{"formula": "HfZrS4", "sg": "P-3m1", "case": "As incorporated on the S sublattice (AsS) (next to 3 Hf), +1.5% biaxial strain in the (0001) plane, 1/16 doping", "xc": "r²SCAN", "remark": "doubtful: it includes the strain energy of another functional's geometry", "substitutional energy [eV]": 3.07}